Within r2SCAN+rVV10, hydroxylated monoclinic HfO2(001), with 7.6 bridging OH per nm², after replacing 1.9 OH per nm² by Br (1.05 nm² cell) (remark: from a provisional projection) is found to have an average Br–Hf ICOHP of added Br bonded to 1 Hf of -4.11 eV and a mean Br-Hf bond order (ICOBI) for added Br bonded to 1 Hf of 0.74.